Simulation summary

Within PET-MAD-S 1.6 (machine-learned potential), Cd2Hg4S3Se3 (space group Cm, no. 8) (-1.6% biaxial strain in the (100) plane) is found to have a mean atomic volume of 27.4 Å³/atom. Within rev-vdW-DF2, Pd4Te3SeBr8 (space group Cm, no. 8) is found to have a mean atomic volume of 25.9 Å³/atom. Within DFT (r2SCAN), RuNi3Co3Al (space group R3m, no. 160) is found to have a mean atomic volume of 11.6 Å³/atom. GdRhGa (space group P-62m, no. 189) was studied in MACE-MPA-0 (machine-learned potential), where its mean atomic volume equals 19.6 Å³/atom. Cs2HAuBr6 (space group I4/mmm, no. 139) was studied in DFT-PBEsol, where its mean atomic volume equals 31.8 Å³/atom. Within DFT (r2SCAN), BaSrCa4P2Bi2 (space group I4mm, no. 107) is found to have a mean atomic volume of 37.0 Å³/atom. Ba2Pd3O5 (space group Cmmm, no. 65) (at 15 GPa) was studied in DFT (r2SCAN), where its mean atomic volume equals 14.0 Å³/atom. Within PET-OMat-S (machine-learned potential), Fe2S3N (space group Cc, no. 9) is found to have a mean atomic volume of 11.9 Å³/atom.